Simulation summary

## bare Ni(111), ordered monolayer of the thiol C6H6S (R-SH → RS* + ½ H2, R = phenyl), 4.81 molecules per nm², 2 per cell
BEEF-vdW on rev-vdW-DF2 geometries results
remark: not checked against measurements; uncertain by about 0.2 μB
Δμ_spin of the ferromagnetic slab (coated − uncoated): -0.3 μB per molecule